Simulation summary

Formula & Symmetry & Case & Theory & Remark & Result \\
\hline
β-trisilicon tetranitride & P6$_3$/m & Sb$_{N}$ center, on N bonded to 3 Si at 1.74 Å on average, magnetization 1 μB per cell at charge -1 and 0 μB per cell at charge -2, not the lowest-energy form at charge -2 & DD-r2SCAN & it has rearranged away from the named sites; one charge is never the lowest (negative U); such values missed their lab check & photon energy of vertical emission on electron capture at charge -1, if radiative 0.19 eV; vertical photoionization energy for electron emission from charge state -2 3.38 eV; photon energy of vertical emission on hole capture at charge -2, if radiative 3.57 eV; vertical photoionisation energy for hole release from charge state -1 6.76 eV \\
K + Fe system (two neutral atoms in free space) & - & lowest electronic state found, unrestricted calculation & scalar-relativistic r2SCAN & - & expectation value of the total spin-squared operator S² at r = 1.1 Å 0.75; expectation value of the total spin-squared operator S² at r = 1.2 Å 0.75; expectation value of the total spin-squared operator S² at r = 1.3 Å 0.76; expectation value of the total spin-squared operator S² at r = 1.4 Å 0.77; expectation value of the total spin-squared operator S² at r = 1.5 Å 0.81; expectation value of the total spin-squared operator S² at r = 1.6 Å 0.92 \\
atomic N adsorbed on bare monoclinic HfO2(001) & - & coverage 0.95 per nm² & HSE06-D3//r2SCAN+rVV10 & not checked against measurements; the surface is metastable, as it has a lower form; a bond of the surface opens & adsorption energy, negative when adsorption is favourable -2.59 eV; energy of adsorption from half an isolated N$_2$ molecule 2.31 eV \\
gas-phase reaction cyclo[C(CH3)CH2CH2CH2CH2CH] → cyclo[C(CH3)CCHCH2CH2CH2] + H2 & - & - & optB88-vdW//PBE0-D3(BJ) & not checked against measurements & ΔH$_r$(T = 298 K) 260.7 kJ/mol \\
amorphous In-Ga-Zn-O (In:Ga:Zn = 10:1:1) & - & O atom (bonded to 2 In and 1 Ga; to 2 In, 1 Ga and 1 Zn without the defect; 3.08 Å from the defect) at an O vacancy (charge 0; the missing O was bonded to 3 In; nearest metals In at 2.0 Å, In at 2.1 Å, In at 2.3 Å, In at 2.9 Å and Zn at 3.2 Å) & r²SCAN & such values missed their lab check; a learned potential made the glass; it may ionize in a larger cell & ¹⁷O quadrupolar coupling constant C_Q 4.35 MHz; η$_Q$ 0.84 \\
gas-phase dissociative ionization e⁻ + MnCp → Mn⁺ + Cp + 2 e⁻ & - & - & PBE0-D3(BJ)//ωB97X-D3(BJ) & not checked against measurements & 0 K thermochemical threshold energy 9.72 eV \\
the aqueous cleavage of the Ge-Si bond of GeH(GeH3)2-SiH3 (a cluster model of SiGe) by F⁻ & - & 3 further explicit waters, etchant at 1 mol/L, direct path with no adduct & PBE0-D3(BJ)/SMD//B3LYP-D4 & this method missed its lab check; the change with temperature is unreliable; ωB97M-V's barriers for Ge and SiGe are far above those from measured etch rates & log10 of the pseudo-first-order Eyring rate constant per bond in s⁻¹ at 80 °C and 1 mol/L etchant -15.4 \\
amorphous ternary oxide containing indium and gallium in a mole ratio of 1 to 2 & - & O atom (bonded to 2 In and 1 Ga; to 2 In and 2 Ga without the defect; 3.64 Å from the defect) at an O vacancy (charge 0; the missing O was bonded to 2 In and 1 Ga; nearest metals Ga at 1.6 Å, In at 1.9 Å, In at 2.4 Å, Ga at 3.0 Å and Ga at 3.4 Å) & r²SCAN & not checked against measurements; a learned potential made the glass; with the core hole its sign may differ & initial-state O 1s binding energy relative to the average for oxygen in the defect-free film -0.71 eV; initial-state chemical shift of the O 1s XPS binding energy from the same atom's defect-free value -0.20 eV \\